First-principles data

Formula  System  Functional  Remark  Result
amorphous InGaZnO4 with a low mass density of 5.24 g cm⁻³  O atom (bonded to 2 Ga and 2 Zn; 2.25 Å from the defect) at interstitial H (charge -1; as a hydroxyl; nearest metals Ga at 2.6 Å, In at 2.7 Å, In at 2.7 Å, In at 2.9 Å and Zn at 3.0 Å)  DFT-r2SCAN  not checked against measurements; a learned potential made the glass; metals trap two of the electrons, and in HSE06 such forms are almost never as stable as charge +1; includes a lasting rearrangement of the glass; without the cell's charged background, about 0.2 eV higher per unit of positive charge; with the core hole its sign may differ  initial-state O 1s core-level shift (CLS) from the mean O binding energy in the defect-free film 0.63 eV; initial-state O 1s core-level binding energy shift relative to the same atom in the defect-free structure 0.00 eV
a-InGaZnO (In:Ga:Zn = 4:1:1)  O atom (bonded to 3 In; 3.15 Å from the defect) at interstitial H (charge -1; as H on metal; nearest metals In at 1.8 Å, In at 2.0 Å, In at 2.9 Å, In at 3.0 Å and Ga at 3.0 Å)  DFT-r2SCAN  not checked against measurements; a learned potential made the glass; usually not the lowest form at this charge; without the cell's charged background, about 0.2 eV higher per unit of positive charge; with the core hole its sign may differ  initial-state O 1s core-level shift (CLS) from the mean O binding energy in the defect-free film -0.30 eV; initial-state O 1s core-level binding energy shift relative to the same atom in the defect-free structure -0.30 eV
amorphous In-Ga-Zn oxide (In:Ga:Zn = 2:1:3)  O atom (bonded to 1 In and 3 Zn; 2.74 Å from the defect) at an O vacancy (charge +2; the missing O was bonded to 2 In and 2 Zn; nearest metals Zn at 2.5 Å, Zn at 2.5 Å, In at 2.5 Å, In at 3.0 Å and Zn at 3.1 Å)  DFT-r2SCAN  not checked against measurements; a learned potential made the glass; without the cell's charged background, about 0.2 eV higher per unit of positive charge; with the core hole its sign may differ  initial-state O 1s core-level shift (CLS) from the mean O binding energy in the defect-free film 0.06 eV; initial-state O 1s core-level binding energy shift relative to the same atom in the defect-free structure 0.51 eV
a-InGaZnO (In:Ga:Zn = 1:1:2)  O atom (bonded to 3 In; 3.28 Å from the defect) at an O vacancy holding two H (charge +2; as one H on metal and a hydroxyl; the missing O was bonded to 3 In and 1 Zn; nearest metals Zn at 1.9 Å, In at 2.0 Å, In at 2.3 Å, In at 2.9 Å and Zn at 3.7 Å)  DFT-r2SCAN  not checked against measurements; a learned potential made the glass; without the cell's charged background, about 0.2 eV higher per unit of positive charge; with the core hole its sign may differ  initial-state O 1s core-level shift (CLS) from the mean O binding energy in the defect-free film -0.07 eV; initial-state O 1s core-level binding energy shift relative to the same atom in the defect-free structure 0.21 eV
a-InGaZnO (In:Ga:Zn = 1:4:1)  O atom (bonded to 3 Ga; 3.62 Å from the defect) at interstitial H (charge +1; as a hydroxyl; nearest metals In at 2.4 Å, Ga at 2.5 Å, Ga at 2.6 Å, Ga at 2.8 Å and Ga at 3.0 Å)  DFT-r2SCAN  not checked against measurements; a learned potential made the glass; without the cell's charged background, about 0.2 eV higher per unit of positive charge; with the core hole its sign may differ  initial-state O 1s core-level shift (CLS) from the mean O binding energy in the defect-free film 0.25 eV; initial-state O 1s core-level binding energy shift relative to the same atom in the defect-free structure 0.09 eV
a-InGaZnO (In:Ga:Zn = 1:3:2)  O atom (bonded to 1 In, 1 Ga and 1 Zn; 3.31 Å from the defect) at interstitial H (charge -1; as a hydroxyl; nearest metals Ga at 2.4 Å, Zn at 2.5 Å, Zn at 2.5 Å, Zn at 2.7 Å and Ga at 2.7 Å)  DFT-r2SCAN  not checked against measurements; a learned potential made the glass; metals trap two of the electrons, and in HSE06 such forms are almost never as stable as charge +1; includes a lasting rearrangement of the glass; without the cell's charged background, about 0.2 eV higher per unit of positive charge; with the core hole its sign may differ  initial-state O 1s core-level shift (CLS) from the mean O binding energy in the defect-free film -0.35 eV; initial-state O 1s core-level binding energy shift relative to the same atom in the defect-free structure -0.24 eV
non-crystalline In-Ga oxide of metal composition In:Ga = 3:1  O atom (bonded to 4 In; 2.39 Å from the defect) at interstitial H (charge -1; as H on metal; nearest metals Ga at 1.7 Å, In at 1.7 Å, Ga at 2.6 Å, In at 2.9 Å and In at 3.4 Å)  DFT-r2SCAN  not checked against measurements; a learned potential made the glass; usually not the lowest form at this charge; includes a lasting rearrangement of the glass; without the cell's charged background, about 0.2 eV higher per unit of positive charge; with the core hole its sign may differ  initial-state O 1s core-level shift (CLS) from the mean O binding energy in the defect-free film -0.17 eV; initial-state O 1s core-level binding energy shift relative to the same atom in the defect-free structure -0.28 eV
a-InGaZnO (In:Ga:Zn = 3:1:2)  O atom (bonded to 3 Ga; 2.87 Å from the defect) at an O vacancy holding two H (charge 0; as two H on metals; the missing O was bonded to 2 In and 1 Ga; nearest metals Ga at 1.8 Å, In at 2.1 Å, In at 2.4 Å, Ga at 3.4 Å and Zn at 3.5 Å)  DFT-r2SCAN  not checked against measurements; a learned potential made the glass; with the core hole its sign may differ  initial-state O 1s core-level shift (CLS) from the mean O binding energy in the defect-free film 0.85 eV; initial-state O 1s core-level binding energy shift relative to the same atom in the defect-free structure 0.04 eV
a-InGaZnO (In:Ga:Zn = 5:1:6)  O atom (bonded to 4 Zn; 3.38 Å from the defect) at an O vacancy holding one H (charge +1; as H on metal; the missing O was bonded to 2 In and 2 Zn; nearest metals Zn at 2.0 Å, In at 2.3 Å, Zn at 2.4 Å, In at 2.5 Å and Zn at 2.9 Å)  DFT-r2SCAN  not checked against measurements; a learned potential made the glass; without the cell's charged background, about 0.2 eV higher per unit of positive charge; with the core hole its sign may differ  initial-state O 1s core-level shift (CLS) from the mean O binding energy in the defect-free film 0.05 eV; initial-state O 1s core-level binding energy shift relative to the same atom in the defect-free structure 0.15 eV
a-InGaZnO (In:Ga:Zn = 2:1:1)  O atom (bonded to 2 In and 1 Ga; 3.49 Å from the defect) at interstitial H (charge -1; as H on metal; nearest metals In at 1.7 Å, Zn at 2.3 Å, Ga at 3.0 Å, In at 3.4 Å and In at 3.4 Å)  DFT-r2SCAN  not checked against measurements; a learned potential made the glass; usually not the lowest form at this charge; without the cell's charged background, about 0.2 eV higher per unit of positive charge; with the core hole its sign may differ  initial-state O 1s core-level shift (CLS) from the mean O binding energy in the defect-free film -0.16 eV; initial-state O 1s core-level binding energy shift relative to the same atom in the defect-free structure 0.00 eV
non-crystalline Ga-Zn oxide of metal composition Ga:Zn = 1:1  O atom (bonded to 2 Ga and 1 Zn; 3.05 Å from the defect) at an O vacancy (charge +2; the missing O was bonded to 1 Ga and 2 Zn; nearest metals Ga at 1.8 Å, Zn at 2.1 Å, Zn at 2.2 Å, Ga at 3.2 Å and Zn at 3.5 Å)  DFT-r2SCAN  not checked against measurements; a learned potential made the glass; without the cell's charged background, about 0.2 eV higher per unit of positive charge; with the core hole its sign may differ  initial-state O 1s core-level shift (CLS) from the mean O binding energy in the defect-free film -0.29 eV; initial-state O 1s core-level binding energy shift relative to the same atom in the defect-free structure -0.29 eV
amorphous In-Ga oxide (In:Ga = 2:1)  O atom (neighbours Ga at 1.89 Å (which has 4 O), Ga at 1.89 Å (4 O), In at 2.27 Å (5 O), In at 2.47 Å (6 O)), defect-free, quenched sample 1  DFT-r2SCAN  not checked against measurements; a learned potential made the glass  initial-state O 1s core-level shift (CLS) from the mean O binding energy in the defect-free film 1.00 eV